DFT results

DFT (LDA) run on Ca₂MnO₂Cl₂ [I4/mmm] (remark: doubtful: it includes the strain energy of another functional's geometry) finished: formation energy per atom = -2.6 eV/atom
PBEsol+D3(BJ) run on Li2BaSe2 [I4/mmm] finished: formation energy per atom = -1.6 eV/atom
MACE-MPA-0 (machine-learned potential) run on Rb₂MoCl₄Br₂ [I4/mmm] finished: formation energy per atom = -1.5 eV/atom
DFT-PBEsol run on NbTaB₂ [Pmc2₁] finished: formation energy per atom = -0.9 eV/atom